[DFT-r2SCAN] (101) eta-N3Ta2 surface, terminated by N over N and N: surface energy per unit area = 1.85 J m-2